[r2SCAN+rVV10] α-cristobalite SiO2(101) with 4.9 single silanols per nm², band of the O-H stretch of weakly hydrogen-bonded OH bonded to Si (the highest in wavenumber of 3 such; one mode per cell) at the reacting site after the step O-H* + HfCp2Cl2 → O-Hf(C5H5)2Cl* + HCl, 1.6 nm² cell (remark: the product may have lower forms): average length of the stretching bonds = 0.962 Å, Cartesian harmonic force constant k coupling the two atoms along their bond = 49.3 eV/Å², length of the H···C hydrogen bond = 2.52 Å